DFT results

Q: What does PBE0@PBE give for the (0001) Ga1 In1 O3 surface in R-3 (9.5 Å thick film)?
A: The ionization potential (IP) is 7.98 eV.

Task: estimate the LDA result for a 2D form of Bi1 Sb1 Sn1 Te4 in R3m (2 monolayers).
Answer: energy of cleavage 0.31 J/m^2